First-principles data

When the reaction CoCp2* → Co(Cp)* + (Cp)* on Al/Co-terminated CoAl(110) is calculated with harmonic transition-state theory on rev-vdW-DF2 (remark: this method missed its lab check on barriers; the saddle has no imaginary mode on a rigid slab; DFT didn't follow the whole path), the log₁₀(k_−1/s⁻¹), reverse step, per site with θ = 1 for each reacting adsorbate, T = 300 °C is -8.6 and the log₁₀ of the surface reaction probability per collision from the gas phase at 300 °C is -2.1.

When the reaction MoO(CH2CHCHCH2)* → Mo(CH2CHCHCH2)* + O* on Mo(110) is calculated with harmonic transition-state theory on r2SCAN+rVV10//rev-vdW-DF2 (remark: the same calculation in rev-vdW-DF2 missed its lab check on barriers; no saddle was found on the path), the log₁₀(k_−1/s⁻¹), reverse step, per site with θ = 1 for each reacting adsorbate, T = 300 °C is 7.1.

We ran harmonic transition-state theory on rev-vdW-DF2 on the elementary step SiBrCl* + * → SiCl* + Br* on tetragonal MoSi$_2$(112) with Si termination (remark: this method missed its lab check on barriers; the surface itself rearranges) and found that its log₁₀(k_−1/s⁻¹), reverse step, per site with θ = 1 for each reacting adsorbate, T = 300 °C is 8.1.

We ran harmonic transition-state theory on r2SCAN+rVV10//rev-vdW-DF2 on NH$_3$* + O* → NH$_2$* + OH* on γ-TiAl(110) (Al termination) (remark: the same calculation in rev-vdW-DF2 missed its lab check on barriers; the surface itself rearranges; the slab's lower magnetic state isn't used) and found that its log₁₀(k_−1/s⁻¹), reverse step, per site with θ = 1 for each reacting adsorbate, T = 300 °C is 7.5.

We ran harmonic transition-state theory on r2SCAN+rVV10//rev-vdW-DF2 on the surface reaction H$_2$O_ads + Cl_ads → HCl_ads + OH_ads on Si-terminated tetragonal WSi$_2$(112) (remark: the same calculation in rev-vdW-DF2 missed its lab check on barriers) and found that its log₁₀(k_−1/s⁻¹), reverse step, per site with θ = 1 for each reacting adsorbate, T = 300 °C is 12.2.

When the reaction SiI4* → SiI3* + I* on Si/Ti-terminated C54-TiSi2(131) (axes a < b < c) is calculated with harmonic transition-state theory on RPBE//rev-vdW-DF2 (remark: it probably has a faster way to split; no saddle, as the path falls straight to the products; a reactant or product has no intact minimum), the log₁₀(k_−1/s⁻¹), reverse step, per site with θ = 1 for each reacting adsorbate, T = 300 °C is 0.2.

When breakdown of Ti(NH$_3$)F already adsorbed on N/Ti-terminated TiN(100) into TiF* and NH$_3$* is calculated with harmonic transition-state theory on RPBE//rev-vdW-DF2 (remark: a lower minimum than the products' lies just after the saddle), the log₁₀(k_−1/s⁻¹), reverse step, per site with θ = 1 for each reacting adsorbate, T = 300 °C is 11.3.

When the decomposition of surface-bound AlHF to surface-bound AlF and hydrogen adatom on Rh(111) is calculated with harmonic transition-state theory on RPBE//rev-vdW-DF2, the log₁₀(k_−1/s⁻¹), reverse step, per site with θ = 1 for each reacting adsorbate, T = 300 °C is 12.7.

We ran harmonic transition-state theory on RPBE//rev-vdW-DF2 on the loss of one H atom from adsorbed SiHCH2CHCH2 to the Co/Si-terminated CoSi2(110) surface, leaving SiCH2CHCH2* and H* (remark: the saddle has no imaginary mode on a rigid slab) and found that its log₁₀(k_−1/s⁻¹), reverse step, per site with θ = 1 for each reacting adsorbate, T = 300 °C is 11.2.

We ran harmonic transition-state theory on r2SCAN+rVV10//rev-vdW-DF2 on the reaction Ta((CH3)3CN)(N(CH3)2)2(NH2)* + H* → Ta((CH3)3CN)(N(CH3)2)(NH2)* + HN(CH3)2* on N-terminated ε-TaN(10-11) (remark: the same calculation in rev-vdW-DF2 missed its lab check on barriers) and found that its log₁₀(k_−1/s⁻¹), reverse step, per site with θ = 1 for each reacting adsorbate, T = 300 °C is -5.5.

When breakdown of Ir(CH$_2$CHCH$_2$)$_3$ already adsorbed on Al/Ir-terminated IrAl(110) into Ir(CH$_2$CHCH$_2$)$_2$* and CH$_2$CHCH$_2$* is calculated with harmonic transition-state theory on RPBE//rev-vdW-DF2 (remark: a bond is so stretched that an adsorbate may be little more than its pieces; only an estimate, as no saddle converged), the log₁₀(k_−1/s⁻¹), reverse step, per site with θ = 1 for each reacting adsorbate, T = 300 °C is -10.5.

We ran harmonic transition-state theory on RPBE//rev-vdW-DF2 on the decomposition of surface-bound SiH$_2$F$_2$ to surface-bound SiHF$_2$ and hydrogen adatom on Ir(211) (remark: it probably has a faster way to split; the saddle is mainly another motion than the bond's breaking) and found that its log₁₀(k_−1/s⁻¹), reverse step, per site with θ = 1 for each reacting adsorbate, T = 300 °C is -1.9 and its log₁₀ of the surface reaction probability per collision from the gas phase at 300 °C is -4.4.

When the reaction SiH3Cl* → SiH2Cl* + H* on Si-terminated IrSi(011) (axes b < a < c) is calculated with harmonic transition-state theory on RPBE//rev-vdW-DF2, the log₁₀(k_−1/s⁻¹), reverse step, per site with θ = 1 for each reacting adsorbate, T = 300 °C is 0.3 and the log₁₀ of the surface reaction probability per collision from the gas phase at 300 °C is -6.1.

We ran harmonic transition-state theory on r2SCAN+rVV10//rev-vdW-DF2 on cleavage of chlorine from surface-bound SiClI$_2$, with SiI$_2$ and Cl both staying adsorbed, on NbSi$_2$(10$\bar{1}$2) terminated by silicon (remark: the same calculation in rev-vdW-DF2 missed its lab check on barriers; the surface itself rearranges) and found that its log₁₀(k_−1/s⁻¹), reverse step, per site with θ = 1 for each reacting adsorbate, T = 300 °C is 3.5.

We ran harmonic transition-state theory on r2SCAN+rVV10//rev-vdW-DF2 on the reaction CuCl* + Al* → AlCl* + Cu* on Al-terminated θ-CuAl2(001) (remark: the same calculation in rev-vdW-DF2 missed its lab check on barriers; the surface itself rearranges; the saddle is only one stage's, and another may be higher; DFT didn't follow the whole path) and found that its log₁₀(k_−1/s⁻¹), reverse step, per site with θ = 1 for each reacting adsorbate, T = 300 °C is 9.4.

When the reaction RuH2(PF3)4* → RuH2(PF3)3* + PF3* on Ru(0001) precovered with 5.7 CO per nm² (1.59 nm² cell) is calculated with harmonic transition-state theory on optB88-vdW//rev-vdW-DF2 (remark: the same calculation in rev-vdW-DF2 missed its lab check on clean surfaces' barriers; further bonds break past the saddle), the log₁₀(k_−1/s⁻¹), reverse step, per site with θ = 1 for each reacting adsorbate, T = 300 °C is -4.7 and the log10 of the reactive sticking probability at 300 °C, assuming no blocking by the layer is 0.0.

We ran harmonic transition-state theory on rev-vdW-DF2 on the reaction Hf(NH2)I2* → Hf(NH2)I* + I* on Hf/N-terminated HfN(100) (remark: this method missed its lab check on barriers; the program warned about an electronic state) and found that its log₁₀(k_−1/s⁻¹), reverse step, per site with θ = 1 for each reacting adsorbate, T = 300 °C is 10.9.

When the reaction SiI2* → SiI* + I* on Ni/Si-terminated NiSi(111) is calculated with harmonic transition-state theory on optB88-vdW//rev-vdW-DF2 (remark: the same calculation in rev-vdW-DF2 missed its lab check on barriers; the saddle has no imaginary mode on a rigid slab; the surface itself rearranges; the barrier may be too low, as DFT didn't follow the whole path), the log₁₀(k_−1/s⁻¹), reverse step, per site with θ = 1 for each reacting adsorbate, T = 300 °C is 4.6 and the log₁₀ of the surface reaction probability per collision from the gas phase at 300 °C is 0.0.

When *Al(CH$_3$CH(CH$_2$)CH$_3$)3Cl + *TaCl$_4$ → *Al(CH$_3$CH(CH$_2$)CH$_3$)2Cl + *Ta(CH$_3$CH(CH$_2$)CH$_3$)Cl$_4$ over Al$_3$Ta(110) (Al-terminated) is calculated with harmonic transition-state theory on r2SCAN+rVV10//rev-vdW-DF2 (remark: the same calculation in rev-vdW-DF2 missed its lab check on barriers; a pose with a barely broken bond is lower; the surface itself rearranges), the log₁₀(k_−1/s⁻¹), reverse step, per site with θ = 1 for each reacting adsorbate, T = 300 °C is -5.1.

We ran harmonic transition-state theory on r2SCAN+rVV10//rev-vdW-DF2 on the surface step Al(C2H5)3* + TiI4* → Al(C2H5)3I* + TiI3* on the aluminum-terminated (110) face of Al3Ti (remark: the same calculation in rev-vdW-DF2 missed its lab check on barriers; may include the slab's own magnetism; only an estimate, as no saddle converged; a reactant or product has no intact minimum) and found that its log₁₀(k_−1/s⁻¹), reverse step, per site with θ = 1 for each reacting adsorbate, T = 300 °C is 7.5.

When the dissociation step Mo(NH$_2$)F$_3$(ad) → MoF$_3$(ad) + NH$_2$(ad) on β-Mo$_2$N(001) with mixed Mo/N termination is calculated with harmonic transition-state theory on r2SCAN+rVV10//rev-vdW-DF2 (remark: the same calculation in rev-vdW-DF2 missed its lab check on barriers), the log₁₀(k_−1/s⁻¹), reverse step, per site with θ = 1 for each reacting adsorbate, T = 300 °C is 8.1.

When the decomposition of surface-bound AlHI to surface-bound AlH and iodine adatom on Cu(111) is calculated with harmonic transition-state theory on rev-vdW-DF2 (remark: this method missed its lab check on barriers), the log₁₀(k_−1/s⁻¹), reverse step, per site with θ = 1 for each reacting adsorbate, T = 300 °C is 11.8.